Simulation summary

AlIn3N2As2 (Cm) by PET-MAD-S 1.6 (machine-learned potential) => V/N 20 Å^3/atom